When YScInN3 [I4mm] (+0.8% biaxial strain in the (001) plane) is calculated with HSE06, the calculated bandgap is 1.75 eV.
When Cs2Rb3LiF6 [C2] is calculated with r²SCAN+D4, the calculated bandgap is 5.58 eV.
When Nb2CdCl6 [C2/m] is calculated with r²SCAN+D3(BJ), the K_0 is 33 GPa.
When HfScZn2 [Fm-3m] is calculated with r2SCAN, the lowest Γ-point phonon frequency excluding acoustic modes (imaginary reported as negative) is 144.5 cm-1, the EPC constant λ is 0.279 and the electron mean free path at 300 K is 4.598 nm.